First-principles data

| Formula | Symmetry | Method | Bandwidth of hyperbolic dispersion [eV] | Mean imaginary part of the interband dielectric function from 800 to 2500 nm |
|---|---|---|---|---|
| Ag<sub>2</sub>Ga<sub>4</sub>Al | R-3m | r2SCAN | 0.00 | 75 |
| NiZr<sub>6</sub>N<sub>4</sub> | Cmcm | r2SCAN | 0.00 | 40 |
| Nb<sub>8</sub>In | I4/mmm | r2SCAN | 0.00 | 61 |
| TaNbPd2 | Pmmm | r2SCAN | 0.00 | 41 |
| ScHf<sub>2</sub>Zr<sub>4</sub> | R-3m | r2SCAN | 0.00 | 44 |
| Hf<sub>4</sub>GeC<sub>2</sub>Bi | P-6m2 | r2SCAN | 0.00 | 30 |
| SrPdSnSb | Cmcm | r2SCAN+rVV10 | 0.00 | 29 |
| La<sub>2</sub>PdGa<sub>4</sub>Al<sub>3</sub> | P-4m2 | r2SCAN | 0.00 | 46 |